DFT results

We ran r2SCAN+rVV10 on bis(tert-butylimido)bis(dimethylamido)molybdenum adsorbed on a full inhibitor layer of (dimethylamino)trimethylsilane (bound by SiMe3(NMe2) → SiC5H14N* + ½ H2; 2.0 per nm²), less one molecule per cell, on clean Mo(110) (1.54 nm² cell) and found that its shortest nitrogen–molybdenum distance, from the molecule to the surface is 2.17 Å, its smallest adsorbate–substrate Mo–Mo separation is 2.78 Å, its z(Mo, precursor) − z(top heavy atom, undisturbed layer) is -2.3 Å and its Q$_{Bader}$(adsorbate) is -1.13 e.